First-principles data

[r2SCAN+rVV10] Pb2S3SeSn2 in R-3m: calculated band gap = 0.0 eV
[DFT (r2SCAN)] ordered Ta0.75Nb0.25Pd2 in C2/m: lowest optical phonon at the zone centre (negative if imaginary) = 94.31 cm⁻¹
[optB86b-vdW] ordered GaP0.75As0.25 in Amm2: volume = 21 Å³/atom
[MACE-MPA-0 (machine-learned potential)] BeMg2S3 in Cc (remark: without LO-TO splitting): highest zone-center phonon = 463 cm-1